DFT results

| Formula | Space group | Theory | Remark | Incompressibility [GPa] |
|---|---|---|---|---|
| TaPd2Zn | P4/mmm | MACE-MPA-0 (machine-learned potential) | - | 165 |
| Fe2Co3Si | P-3m1 | HSE06 | - | 205 |
| Ga4PAsSb2 | Amm2 | LDA | - | 65 |
| MgZrIrGa | F-43m | PBEsol | - | 152 |
| ordered Mo0.5W2.5Co | P-4m2 | SevenNet-0 (machine-learned potential) | - | 339 |
| Sr2MnI6 | P-31m | rVV10 | - | 16 |
| Mg2HfRh4In | P4/mmm | PET-OMat-S (machine-learned potential) | - | 144 |
| RhCu2In | P4/mmm | SevenNet-l3i5 (machine-learned potential) | - | 130 |
| SrMgPt2Sn | I-4m2 | PET-MAD-S 1.6 (machine-learned potential) | - | 83 |
| LuAsSSe3 | P1 | PBEsol | - | 38 |
| Pb4Zn2Se5Te | P-3m1 | MACE-MPA-0 (machine-learned potential) | - | 48 |
| ordered Pt5Si0.5Ge0.5 | P-1 | PBEsol | doubtful: it relaxed to a cell whose proportions differ from the given one's by over 8% | 239 |